* bare Si(100)-p(2×2) surface with asymmetric dimers, one impact of a neutral 25 eV Ar atom, incident along the normal, aimed at a point 0.1 Å from the middle of the widest gap between the top atoms, on a line that passes 2.00 Å from Si 1.4 Å below the top and 0.10 Å from Si 2.7 Å below the top, slab at 0 K, depths below the host's highest atom, negative above it: r2SCAN molecular dynamics (remark: one trajectory, not a mean) slab KE at t = 36 fs 4.59 eV, slab KE at t = 50.5 fs 14.87 eV, slab KE at t = 214.5 fs 6.21 eV, slab KE at t = 382.5 fs 4.29 eV, slab KE at t = 547.5 fs 3.01 eV, slab KE at t = 682.5 fs 2.48 eV
* bare Pt(111), one impact of a neutral 6.8 eV Xe atom, incident at 30° from the normal, on a line that passes 0.39 Å from Pt at the top and 0.99 Å from Pt 2.3 Å below the top, slab at 0 K, depths below the host's highest atom, negative above it: r2SCAN molecular dynamics (remark: one trajectory, not a mean) slab KE at t = 130.6 fs 2.82 eV, slab KE at t = 172.6 fs 2.40 eV, slab KE at t = 208.6 fs 1.78 eV, slab KE at t = 244.6 fs 1.74 eV, slab KE at t = 280.6 fs 1.93 eV, slab KE at t = 322.6 fs 2.17 eV
* pristine Cu(111), one impact of a neutral 50 eV Ar atom, perpendicular incidence, nominal impact point 0.1 Å from the midpoint of the top layer's widest interatomic gap, incidence axis 1.36 and 1.47 Å from Cu atoms in that layer, T$_s$ = 0 K, depth zero at the host's topmost atom and increasing into the bulk: r2SCAN molecular dynamics (remark: one trajectory, not a mean) slab KE at t = 0.8 fs 0.00 eV, slab KE at t = 5 fs 0.00 eV, slab KE at t = 9.2 fs 0.00 eV, slab KE at t = 13.4 fs 0.01 eV, slab KE at t = 17.8 fs 0.14 eV, slab KE at t = 21.6 fs 1.65 eV
* pristine W(110), one impact of a neutral 50 eV Ar atom, arriving at 90° to the surface plane, directed at a point 0.1 Å from the highest tungsten atom, line of approach 0.10 Å from top W and 1.48 Å from W 2.1 Å down from the top, target at 0 K, depths beneath the host's outermost atom, negative toward the vacuum: r2SCAN molecular dynamics (remark: one trajectory, not a mean) slab KE at t = 0.8 fs 0.00 eV, slab KE at t = 5 fs 0.00 eV, slab KE at t = 9.2 fs 0.00 eV, slab KE at t = 13.4 fs 0.00 eV, slab KE at t = 17.7 fs 0.10 eV, slab KE at t = 21.8 fs 5.44 eV
* adsorbate-free Si$_{0.5}$Ge$_{0.5}$(100) with p(2×2) dimer buckling, one impact of a neutral 25 eV Ar atom, incident along the normal, aimed at a point 0.1 Å from the middle of the widest gap between the top atoms, on a line that passes 0.51 Å from Ge 2.9 Å below the top and 1.52 Å from Ge 4.3 Å below the top, slab at 0 K, depths below the host's highest atom, negative above it: r2SCAN molecular dynamics (remark: one trajectory, not a mean) slab KE at t = 206.6 fs 4.63 eV, slab KE at t = 500.4 fs 4.25 eV
* graphite (0001), one impact of a neutral 5 eV Ar atom, incident axis tilted 45° from the surface normal, two top-layer C atoms 1.90 and 1.47 Å off axis, slab T = 0 K, depth from the top host atom (+ below, − above): r2SCAN molecular dynamics (remark: the total energy wasn't well conserved; one trajectory, not a mean) slab KE at t = 1.3 fs 0.00 eV, slab KE at t = 15.6 fs 0.01 eV, slab KE at t = 28.6 fs 0.06 eV, slab KE at t = 44.2 fs 0.38 eV, slab KE at t = 49.4 fs 0.53 eV, slab KE at t = 62.4 fs 0.91 eV
* amorphous SiO$_2$ with a free OH surface concentration of 1.4 × 10¹⁴ cm⁻², one impact of a neutral 25 eV Ar atom, incident along the normal, on a line that passes 1.52 Å from O 3.6 Å below the top and 1.12 Å from O 6.3 Å below the top, slab at 0 K, depths below the host's highest atom, negative above it: r2SCAN molecular dynamics (remark: the total energy wasn't well conserved; one trajectory, not a mean; a learned potential made the glass) slab KE at t = 517.5 fs 3.13 eV, slab KE at t = 558 fs 2.92 eV
* clean m-HfO$_2$(-111), one impact of a neutral 50 eV Ar atom, θ = 0° from the surface normal, impact parameter b = 0.83 Å (O, depth 1.0 Å) and 1.46 Å (Hf, depth 1.5 Å), T$_{slab}$ = 0 K, depth = 0 at the topmost host atom, negative above: r2SCAN molecular dynamics (remark: one trajectory, not a mean) slab KE at t = 26.5 fs 15.44 eV, slab KE at t = 31.8 fs 18.12 eV, slab KE at t = 93.7 fs 18.64 eV, slab KE at t = 214.4 fs 16.84 eV, slab KE at t = 279.7 fs 15.18 eV, slab KE at t = 339.9 fs 15.04 eV
* pristine Mo(110), one impact of a neutral 25 eV F atom, perpendicular impact on a slab at 0 K, lateral offsets of 0.87 Å from an uppermost Mo and 0.84 Å from Mo lying 2.1 Å below the top, depth positive below the highest host atom: r2SCAN molecular dynamics (remark: one trajectory, not a mean) slab KE at t = 21.7 fs 7.39 eV, slab KE at t = 27.5 fs 10.35 eV, slab KE at t = 33.2 fs 11.75 eV, slab KE at t = 38.4 fs 9.95 eV, slab KE at t = 48.9 fs 7.22 eV, slab KE at t = 54.3 fs 6.71 eV
* pristine Ru(0001), one impact of a neutral 15 eV Ar atom, arriving at 90° to the surface plane, directed at a point 0.1 Å from the highest ruthenium atom, line of approach 0.10 Å from top Ru and 1.48 Å from Ru 2.0 Å down from the top, target at 0 K, depths beneath the host's outermost atom, negative toward the vacuum: r2SCAN molecular dynamics (remark: one trajectory, not a mean) slab KE at t = 68.9 fs 4.91 eV, slab KE at t = 82.5 fs 4.52 eV, slab KE at t = 125.5 fs 3.37 eV
* amorphous Si$_3$N$_4$ with NH$_2$ and NH (rearranged configuration), one impact of a neutral 25 eV Ar atom, incident along the normal, aimed at a point 0.1 Å from the middle of the widest gap between the top atoms, on a line that passes 1.87 Å from H 2.1 Å below the top and 0.54 Å from N 3.1 Å below the top, slab at 0 K, depths below the host's highest atom, negative above it: r2SCAN molecular dynamics (remark: the total energy wasn't well conserved; one trajectory, not a mean; a learned potential made the glass) slab KE at t = 338.8 fs 4.95 eV
* monolayer of MoS2, one impact of a neutral 35 eV Ar atom, incident along the normal, aimed at a point 0.1 Å from the middle of the widest gap between the top atoms, on a line that passes 1.73 Å from S at the top and 1.87 Å from S at the top, slab at 0 K, depths below the host's highest atom, negative above it: r2SCAN molecular dynamics (remark: one trajectory, not a mean) slab KE at t = 37.4 fs 5.56 eV, slab KE at t = 70.7 fs 10.70 eV, slab KE at t = 159.7 fs 6.11 eV, slab KE at t = 198 fs 11.14 eV, slab KE at t = 217.9 fs 10.76 eV, slab KE at t = 259.9 fs 10.57 eV